Simulation summary

orthorhombic rubidium lead iodide (Cmcm) by PET-MAD-S 1.6 (machine-learned potential) => V/N 44 Å3/atom
orthorhombic Hf3ZrO8 (Cmmm), at 2.5 GPa by DFT-PBE => V/N 11 Å3/atom
monoclinic TaWN2 (Cm) by MACE-MPA-0 (machine-learned potential) => V/N 12 Å3/atom
Ga3AlN2P2 (P3m1) by PET-MAD-S 1.6 (machine-learned potential) => V/N 15 Å3/atom
monoclinic Pt2GeSi (P2_1/m), +1.5% biaxial strain in the (010) plane by SevenNet-0 (machine-learned potential) => V/N 16 Å3/atom
TiGe3O6 (P4/mmm) by DFT (LDA) => V/N 11 Å3/atom
orthorhombic Y3Sc3FeSb2 (Amm2), +2% uniaxial strain along [010] by DFT-PBEsol => V/N 24 Å3/atom
trigonal InGa5P3As3 (P3m1), at 4.5 GPa by DFT-r2SCAN => V/N 21 Å3/atom
trigonal InTe2 (P-3m1), +2% biaxial strain in the (001) plane by PW91 => V/N 32 Å3/atom
orthorhombic In3PAsSb (Imm2), +1.5% biaxial strain in the (001) plane by TPSS => V/N 31 Å3/atom
rhombohedral LaLuAl2O6 (R32) by MACE-MPA-0 (machine-learned potential) => V/N 11 Å3/atom
trigonal In2AsSb (P3m1), at 1.5 GPa by rSCAN => V/N 31 Å3/atom
monoclinic HfZrAs2P2 (Pm), +1.2% uniaxial strain along [100] by PET-MAD-S 1.6 (machine-learned potential) => V/N 18 Å3/atom
tetragonal Sr2ZrSnO6 (I4/m), +1.5% biaxial strain in the (100) plane by MACE-MPA-0 (machine-learned potential) => V/N 14 Å3/atom
Y4As2Te3 (P-6m2) by PET-MAD-S 1.6+D3(BJ) (machine-learned potential) => V/N 32 Å3/atom
rhombohedral CSi3 (R3m) by DFT-PBEsol => V/N 14 Å3/atom